YHfGe in P4/nmm, Ti substituting for Hf, 1 in 8 by r²SCAN → DOS within ~0.4 eV of EF 0.717 states/eV per atom
monoclinic Ca3V2O8 (calcium orthovanadate) in C2/m, No. 12, potassium-for-calcium substitution (site 1 of 2), 8.33% K by PBEsol → unit cell dimension a 9.991 Å, lattice constant b 5.486 Å, c 6.785 Å, ⟨dNN⟩ (dopant site, 6-fold coordination) 2.678 Å, change in average atomic volume 1.994 %
delafossite copper gallium oxide in R-3m, No. 166, niobium-for-gallium substitution, 14.3% Nb by r²SCAN (remark: doubtful) → total magnetization of the cell 1.925 μ_B
triclinic SnSi8C in P1, No. 1 by r²SCAN → unit cell dimension a 3.744 Å, lattice constant b 5.348 Å, c 10.06 Å
BiCoO3 in Pnma, neutral O vacancy (2-fold site), 40-atom cell by PBEsol → average outward movement of the atoms coordinating the defect site -0.011 Å, maximum host-atom displacement 0.155 Å
tetragonal TiInAgCu2Se4 in P-42m, No. 111 by rMS-RPBEl → reciprocal of the direction-averaged inverse hole effective mass 1.081 m_e
InGa4N5 in Imm2, O substituting for N (next to 2 Ga and 2 In), 1 in 15 by MACE-MPA-0 (machine-learned potential) → ΔE_sub -2.5 eV
trigonal GaIn5AsSb5 in P3m1, No. 156 by HSE06 (remark: doubtful: the run may have ended in a false, metastable or unconverged electronic or spin state) → computed electronic gap between occupied and empty levels 0.000 eV
triclinic Pd8Pt3Mg2 in P-1, No. 2 by rev-vdW-DF2 → DOS within ~0.4 eV of EF 1.083 states/eV per atom
PdAuSn4 in P4/mmm by vdW-DF → enthalpy of formation -0.1 eV/atom
cubic SnTiSr2O6 in Fm-3m, No. 225 by MACE-MPA-0+D3(BJ) (machine-learned potential) → volume per atom 13 Å³ per atom
Sc3In3Sb2Te4 in P-1 by SevenNet-l3i5 (machine-learned potential) → Debye temperature from elastic constants 174.9 K
tetragonal AgPt8 in I4/mmm, No. 139 by HLE17 → DOS within ~0.2 eV of EF 1.284 states/eV per atom
cubic MnK2H6 in Fm-3m, No. 225 by PBEsol → largest local magnetic moment (spin contribution) 2.485 μ_B
monoclinic ZrHfK2O6 in Cm, No. 8 by HSE06 → mass density 5.134 g/cm3, average nearest-neighbor distance 2.029 Å, lattice constant b 4.123 Å, c 7.217 Å, β (conventional cell) 119.7 deg, mean interatomic distance between hafnium and its 6 nearest neighbouring atoms 2.103 Å
InAl3As2Sb2 in P-4m2, neutral As-on-Al antisite (next to 2 As and 2 Sb), 32-atom cell by DD-r2SCANH → computed width of the largest electronic gap close to EF 0.443 eV, computed electronic gap between occupied and empty levels 0.443 eV
rhombohedral Fe9Y2La in R-3m, No. 166, neutral iron-on-yttrium antisite, 36-atom cell, from the pure elements by PBEsol → formation energy E_f 1.2 eV
Hf5TiN6 in P2/m, neutral Hf vacancy (site 2 of 3), 24-atom cell by mBEEF → DOS within ~0.4 eV of EF 0.286 states/eV per atom
tetragonal Cu8Pt(001) in I4/mmm, No. 139, 5.4 Å film by HSE06 (remark: doubtful) → DOS within ~0.2 eV of EF 0.232 states/eV per atom
rhombohedral OsLi2Cl6 in R-3, No. 148, zinc-for-lithium substitution, 1 in 8 by HSE06 → total magnetization of the cell 7 μ_B, largest local magnetic moment (spin contribution) 1.595 μ_B
tetragonal Mn3NbTi2 in P4/mmm, No. 123, neutral missing niobium atom, 24-atom cell, from the pure elements by r2SCAN+rVV10 (remark: doubtful) → formation energy E_f 3.2 eV
tetragonal PtV(110) in P4/mmm, No. 123, 17.0 Å film by PBEsol → DOS within ~0.2 eV of EF 0.905 states/eV per atom
Pt2NiCu5 in R3m by PBEsol+DMFT → max. long-lived d moment (PM state) 0.480 μ_B, largest instantaneous d-electron local moment 1.047 μ_B, mass enhancement factor 1.725
monoclinic Ag3AuMg in C2/c, No. 15, copper-for-magnesium substitution, 1 in 6 by r²SCAN → DOS within ~0.4 eV of EF 0.257 states/eV per atom
tetragonal Al2AuNb in P4/mmm, No. 123 by HSE03 → DOS within ~0.4 eV of EF 0.272 states/eV per atom
tetragonal Al4CuPt3Ca2 in P-4m2, No. 115, neutral aluminum-on-platinum antisite (4-fold site), 30-atom cell by r²SCAN → average outward movement of the atoms coordinating the defect site 0.117 Å, maximum host-atom displacement 0.260 Å
tetragonal Al3CuCo2(101) in P4/mmm, No. 123, 8.1 Å film by PBEsol → net magnetic moment μ 0.1 μ_B/atom
monoclinic Cd8Se7Te in Pm, No. 6 by HSE06 → computed width of the largest electronic gap close to EF 1.448 eV, computed electronic gap between occupied and empty levels 1.448 eV
monoclinic GaIn3Cu4O8 in P2/m, No. 10, neutral indium interstitial, 32-atom cell, from the pure elements by LDA (remark: doubtful: it includes the strain energy of another functional's geometry) → formation energy E_f 1.9 eV
hcp aluminum by AM05 → DOS within ~0.4 eV of EF 0.440 states/eV per atom
cubic In2Ni6N in Fm-3m, No. 225, neutral missing indium atom, 36-atom cell by r²SCAN → average outward movement of the atoms coordinating the defect site -0.037 Å, maximum host-atom displacement 0.093 Å
ilmenite-type calcium stannate(10-11), 9.1 Å film by HSE06 → conduction band minimum below the vacuum level 2.2 eV